Q: What does r2SCAN+rVV10 give for PdCu2Tl2O4 (space group I4/mmm, No. 139)?
A: The magnetization M is 0.00 μB per atom.

Q: What does r2SCAN+U give for WFe3Li4O8 (space group C2, No. 5)?
A: The magnetization M is 0.00 μB per atom.

Task: estimate the r2SCAN+rVV10 result for Zn2Mg2NaSb3 (space group R-3m, No. 166).
Answer: magnetization M 0.00 μB per atom

Q: What does r2SCAN+rVV10 give for EuBiB2O6 (space group R-3, No. 148) (remark: the magnetic order is undecided)?
A: The magnetization M is 0.60 μB per atom.

Task: estimate the r2SCAN+U+rVV10 result for MoTl3Cl5 (space group Cmme, No. 67).
Answer: magnetization M 0.00 μB per atom

Q: What does DFT-r2SCAN give for AlLiF4 (space group P2/c, No. 13)?
A: The magnetization M is 0.00 μB per atom.

Task: estimate the r2SCAN+rVV10 result for V2O5 (space group Ima2, No. 46).
Answer: magnetization M 0.00 μB per atom

Task: estimate the r2SCAN+rVV10 result for CoKTeCl (space group P4/nmm, No. 129).
Answer: magnetization M 0.00 μB per atom

Task: estimate the DFT-r2SCAN result for InSeI (space group R3m, No. 160).
Answer: magnetization M 0.00 μB per atom

Task: estimate the r2SCAN+rVV10 result for C12N2Br2F8 (space group C2/c).
Answer: magnetization M 0.00 μB per atom

Task: estimate the r2SCAN+rVV10 result for ordered NiSeBr0.5Cl0.5 (space group Pmm2, No. 25).
Answer: magnetization M 0.00 μB per atom

Q: What does r2SCAN+U give for CrTiCl6 (space group R3)?
A: The magnetization M is 0.00 μB per atom.

Task: estimate the DFT-r2SCAN result for Sr2GaRuO6 (space group P4/mmm).
Answer: magnetization M 0.00 μB per atom

Task: estimate the DFT-HSE06 result for Zr3Y4O12 (space group P-1, No. 2).
Answer: magnetization M 0.00 μB per atom

Task: estimate the r2SCANh result for SnO2 (space group P-31m, No. 162).
Answer: magnetization M 0.00 μB per atom

Q: What does DFT-r2SCAN give for CuLu3O5 (space group R3m, No. 160)?
A: The magnetization M is 0.00 μB per atom.